First-principles data

1. the product complex of the gas-phase ligand exchange Co(Me-amd)2 + Al(CH3)3 → Co(Me-amd)(CH3) + Al(Me-amd)(CH3)2, quartet; Me-amd: N,N'-dimethylacetamidinate: ωB97M-V//ωB97X-D3(BJ) (remark: not checked against measurements) ΔH(298 K) relative to separated reactants -169.8 kJ mol⁻¹
2. reactant complex of the gas-phase reaction MoH2Cp2 + Si(NH2)(OSiH3)3 → MoH(NHSi(OSiH3)3)Cp2 + H2, singlet; second reactant: a molecular model of an amino group on oxide; surface modeled: silicon oxynitride: r2SCAN-D4//ωB97X-D3(BJ) (remark: not checked against measurements) ΔH(298 K) relative to separated reactants -34.9 kJ mol⁻¹
3. product complex of the gas-phase abstraction Cu(P(CH3)3)(acac) + O → Cu(CH3C(O)CHC(CH2)O)(P(CH3)3) + OH, triplet; acac: acetylacetonate: PBE0-D3(BJ)//ωB97X-D3(BJ) (remark: not checked against measurements) ΔH(298 K) relative to separated reactants -235.0 kJ mol⁻¹
4. product complex of the gas-phase ligand exchange NiH(tmeda)Cl + AlH3 → NiH2(tmeda) + AlH2Cl, triplet; tmeda: tetramethylethylenediamine: PBE0-D3(BJ)//ωB97X-D3(BJ) (ωB97X-V for some structures) (remark: not checked against measurements; a ground state's spin is unsure) ΔH(298 K) relative to separated reactants -163.3 kJ mol⁻¹
5. reactant complex of the gas-phase oxidative addition CuCp + CH3OH → CuH(CH3O)Cp, singlet: PW6B95-D3(BJ)//ωB97X-D3(BJ) (remark: not checked against measurements) ΔH(298 K) relative to separated reactants -80.3 kJ mol⁻¹
6. entrance-channel complex of the gas-phase IrCl3 + Si2H6 → Ir(SiH3)2Cl3 oxidative addition, triplet: ωB97M-V//ωB97X-D3(BJ) (remark: not checked against measurements; strong spin-orbit coupling is left out) ΔH(298 K) relative to separated reactants -124.6 kJ mol⁻¹
7. post-reactive complex for HfI4 + SiHCl3 → Hf(SiCl3)I3 + HI (silylation, gas phase), singlet: PW6B95-D3(BJ)//ωB97X-D3(BJ) (remark: not checked against measurements) ΔH(298 K) relative to separated reactants 133.7 kJ mol⁻¹
8. pre-reaction complex of the gas-phase protonolysis WO2Cl2 + CH3CH(CH3)OH → WO2(CH3CH(CH3)O)Cl + HCl, singlet: PW6B95-D3(BJ)//ωB97X-D3(BJ) (remark: not checked against measurements) ΔH(298 K) relative to separated reactants -56.1 kJ mol⁻¹
9. product complex of the gas-phase protolysis RhCp(CO)2 + CH3SH → Rh(CH3S)(CO)2 + CpH, singlet: ωB97M-V//ωB97X-D3(BJ) (remark: not checked against measurements) ΔH(298 K) relative to separated reactants 18.2 kJ mol⁻¹
10. product complex of the gas-phase ligand exchange Ru(CH2CHCH2)2(cod) + Si2H6 → RuH(CH2CHCH2)(cod) + CH2CHCH2SiH2SiH3, singlet; cod: 1,5-cyclooctadiene: ωB97M-V//ωB97X-D3(BJ) (remark: not checked against measurements) ΔH(298 K) relative to separated reactants -32.2 kJ mol⁻¹
11. the reactant complex of the gas-phase abstraction Ru(Me-amd)2(CO)2 + OH → Ru(CH3NC(CH2)NCH3)(Me-amd)(CO)2 + H2O, doublet; Me-amd: N,N'-dimethylacetamidinate: r2SCAN-D4//ωB97X-D3(BJ) (remark: not checked against measurements) ΔH(298 K) relative to separated reactants -51.9 kJ mol⁻¹
12. product-complex minimum on the gas-phase potential energy surface for the protolysis YCl3 + HI → YCl2I + HCl, singlet: r2SCAN-D4//ωB97X-D3(BJ) (remark: not checked against measurements) ΔH(298 K) relative to separated reactants -56.9 kJ mol⁻¹
13. pre-reaction complex of the gas-phase protolysis VCl4 + N2H4 → V(NH2NH)Cl3 + HCl, doublet: r2SCAN-D4//ωB97X-D3(BJ) (remark: not checked against measurements) ΔH(298 K) relative to separated reactants -85.8 kJ mol⁻¹
14. post-reactive complex for RuF5 + Al(CH3)2Cl → RuClF4 + Al(CH3)2F (ligand exchange, gas phase), quartet: r2SCAN-D4//ωB97X-D3(BJ) (remark: not checked against measurements) ΔH(298 K) relative to separated reactants -194.5 kJ mol⁻¹
15. product complex of the gas-phase ligand exchange Ir(CH2CHCH2)(CO)3 + SiH3N(CH3)2 → Ir(N(CH3)2)(CO)3 + SiH3CH2CHCH2, singlet: r2SCAN-D4//ωB97X-D3(BJ) (remark: not checked against measurements) ΔH(298 K) relative to separated reactants 53.0 kJ mol⁻¹
16. the product complex of the gas-phase ligand exchange Rh(hfac)(CO)2 + Al(CH3)2Cl → RhCl(CO)2 + Al(hfac)(CH3)2, singlet; hfac: hexafluoroacetylacetonate: ωB97M-V//ωB97X-D3(BJ) (remark: not checked against measurements) ΔH(298 K) relative to separated reactants -133.3 kJ mol⁻¹